First-principles data

Formula & System & Theory & Remark & Result \\
\hline
Si(110), with one H on each top Si atom, then modified (added HCl: 4.8 per nm²) & recoil ejection of Cl from the surface, kick along the outward normal to the Cl atom, which has 1 Cl-Si bond to the surface and is outermost, 1.25 nm² cell at 0 K & RPBE on r2SCAN geometries & the same calculation in r2SCAN missed its lab check on differences between elements' cohesive energies & vertical dissociation energy for removing a neutral chlorine atom at fixed geometry 4.22 eV \\
initially adsorbate-free Al(111) slab with Cl added at an areal density of 3.6 nm⁻² & recoil ejection of AlCl from the surface, kick along the outward normal to the group fragment of 1 Al and 1 Cl as a whole with ligands that it shared with its neighbours, which has 8 Al-Al and 1 Cl-Al bonds to the surface and whose Al lies 3.55 Å below the highest atom, 0.83 nm² cell at 0 K & DFT-r2SCAN & this method missed its lab check on differences between elements' cohesive energies & frozen-atom removal energy (to take neutral fragment of 1 Al and 1 Cl far away with every atom frozen) 3.60 eV \\
SiO2(0001) (α-quartz) with 9.7 geminal silanols/nm², post-modified with 0.7 HF/nm² & recoil ejection of H2O from the surface, centre-of-mass kick of H2O away from the surface along its normal, not covalently bonded, O lying 0.68 Å below the highest atom, 1.44 nm² cell, 0 K & r2SCAN+rVV10 on r2SCAN geometries & not checked against measurements & energy required to fully detach neutral H2O without re-optimisation of either fragment 0.87 eV \\